DFT results

* Ca3MgFe2(CO3)6 (P-1): r2SCAN+U B/G ratio 2.63, longitudinal wave velocity 6.92 km s⁻¹, transverse wave speed c_T 3.47 km s⁻¹, mean acoustic wave velocity 3.90 km s⁻¹, Debye temperature 524 K, minimal lattice thermal conductivity (k_min) 1.6 W/(m·K)
* ScCoPtGa (F-43m, cubic): r²SCAN (remark: metallic, and in good metals electrons carry most of the heat) B/G ratio 2.37, longitudinal wave velocity 4.79 km s⁻¹, transverse wave speed c_T 2.49 km s⁻¹, mean acoustic wave velocity 2.78 km s⁻¹, Debye temperature 337 K, minimal lattice thermal conductivity (k_min) 0.90 W/(m·K)
* W2MoNiB3 (Cmcm): r²SCAN (remark: metallic, and in good metals electrons carry most of the heat) B/G ratio 1.60, longitudinal wave velocity 6.98 km s⁻¹, transverse wave speed c_T 4.07 km s⁻¹, mean acoustic wave velocity 4.52 km s⁻¹, Debye temperature 619 K, minimal lattice thermal conductivity (k_min) 1.8 W/(m·K)
* La2O2S (P63/mmc): r²SCAN B/G ratio 2.14, longitudinal wave velocity 5.45 km s⁻¹, transverse wave speed c_T 2.92 km s⁻¹, mean acoustic wave velocity 3.27 km s⁻¹, Debye temperature 358 K, minimal lattice thermal conductivity (k_min) 0.85 W/(m·K)
* Sr3AsP2 (P-62m, hexagonal): r2SCAN+rVV10 B/G ratio 1.70, longitudinal wave velocity 4.71 km s⁻¹, transverse wave speed c_T 2.70 km s⁻¹, mean acoustic wave velocity 3.00 km s⁻¹, Debye temperature 291 K, minimal lattice thermal conductivity (k_min) 0.60 W/(m·K)
* Sc3Co2Ge4 (C2/m, monoclinic): r²SCAN (remark: metallic, and in good metals electrons carry most of the heat) B/G ratio 1.73, longitudinal wave velocity 5.66 km s⁻¹, transverse wave speed c_T 3.23 km s⁻¹, mean acoustic wave velocity 3.59 km s⁻¹, Debye temperature 421 K, minimal lattice thermal conductivity (k_min) 1.0 W/(m·K)
* Cu2ScGaO4 (P-3m1, trigonal): r²SCAN B/G ratio 2.94, longitudinal wave velocity 6.55 km s⁻¹, transverse wave speed c_T 3.17 km s⁻¹, mean acoustic wave velocity 3.56 km s⁻¹, Debye temperature 465 K, minimal lattice thermal conductivity (k_min) 1.4 W/(m·K)
* C6H18SSi2 (C2/c): r2SCAN+rVV10 B/G ratio 2.45, longitudinal wave velocity 3.15 km s⁻¹, transverse wave speed c_T 1.62 km s⁻¹, mean acoustic wave velocity 1.81 km s⁻¹, Debye temperature 252 K, minimal lattice thermal conductivity (k_min) 0.77 W/(m·K)